[rVV10] SnC2O4 (space group C2/c), B substituting for C, 1 in 12: energy of substitution = -0.84 eV
[DFT-PBEsol] B2 IrAl (space group Pm-3m), Ti substituting for Al, 1 in 16: energy of substitution = 0.25 eV
[PET-OMat-S (machine-learned potential)] γ-VH2, W substituting for vanadium, 1 in 16: energy of substitution = 1.46 eV
[DFT (r2SCAN)] TaNb4Si3 (space group C2/c), In substituting for Si (next to 8 Nb and 2 Si), 1 in 12: energy of substitution = 2.80 eV
[r2SCAN+rVV10] MgTiIrPt (space group I-4m2), Co substituting for Pt, 1 in 8: energy of substitution = 1.66 eV
[DFT-PBEsol] Fe3Al (space group P4/mmm), Co substituting for Fe (next to 4 Al and 10 Fe), 1 in 24: energy of substitution = -0.27 eV
[hybrid DFT (HSE06)] Rh2Ni2AsP (space group P4mm), Pt substituting for Rh (next to 1 P), 1 in 8: energy of substitution = 1.02 eV
[DFT-PBEsol] ordered Ge0.75Si0.25 (space group Pmma), Pb substituting for Ge (site 3 of 3), 1 in 24: energy of substitution = 1.10 eV
[BEEF-vdW] Y2Pd4GaGe3 (space group C222), Bi substituting for Ge (4-fold site), 1 in 9 (remark: doubtful: it includes the strain energy of another functional's geometry): energy of substitution = 0.96 eV
[BEEF-vdW] NiAs-type AlAs, B substituting for Al, 1 in 18 (remark: doubtful: it includes the strain energy of another functional's geometry): energy of substitution = 2.35 eV
[PET-MAD-S 1.6 (machine-learned potential)] Pd3Te8 (space group R-3), Sn substituting for Pd, 1 in 9: energy of substitution = 0.82 eV
[DFT (r2SCAN)] PbN3Br (space group Pnma), C substituting for N (site 3 of 3), 1 in 24: energy of substitution = 2.34 eV
[DFT-PBEsol] NiBi2 (space group Pa-3), Sb substituting for Bi, 1 in 16: energy of substitution = -0.27 eV
[DFT (LDA)] In5AlN3As3 (space group Cm), Se substituting for As (site 2 of 3), 1 in 9 (remark: doubtful: it includes the strain energy of another functional's geometry): energy of substitution = -0.67 eV
[r2SCAN+rVV10] L12 TiPd3, W substituting for Ti, 1 in 8: energy of substitution = 3.58 eV
[PET-OMAD-S (machine-learned potential)] LaY2Pd9 (space group P4/mmm), Lu substituting for Y, 1 in 4: energy of substitution = 0.38 eV
[DFT (LDA)] Al6C3N2 (space group R-3m), Pt substituting for Al (next to 1 C and 3 N), 1 in 24 (remark: doubtful: it includes the strain energy of another functional's geometry): energy of substitution = 5.56 eV
[DFT (r2SCAN)] Mo3VS3Se5 (space group P3m1), Fe substituting for Mo (site 1 of 3), 1 in 9 (remark: doubtful: it includes the strain energy of another functional's geometry): energy of substitution = 3.10 eV
[hybrid DFT (HSE06)] GaAl3PAs3 (space group Amm2), Sn substituting for As (next to 4 Al), 1 in 18 (remark: doubtful: it includes the strain energy of another functional's geometry): energy of substitution = 3.22 eV
[DFT-PBEsol] Cu2ZnGaTe4 (space group I-42m), Fe substituting for Zn, 1 in 4: energy of substitution = 1.28 eV
[DFT (r2SCAN)] A15 V3Pd, Nb substituting for Pd, 1 in 8: energy of substitution = 0.56 eV
[DFT-PBEsol] Ru6CoCuAl8 (space group P4/mmm), Au substituting for Co, 1 in 4: energy of substitution = -0.33 eV
[rVV10] Sn2Ge2SSe7 (space group P1), In substituting for Ge (next to 6 Se), 1 in 4 (remark: doubtful: it relaxed to a cell whose proportions differ from the given one's by over 8%): energy of substitution = -0.45 eV
[DFT (r2SCAN)] Mg3Cd3S2Te4 (space group P1), Bi substituting for Te (site 3 of 4), 1 in 12 (remark: doubtful): energy of substitution = 2.34 eV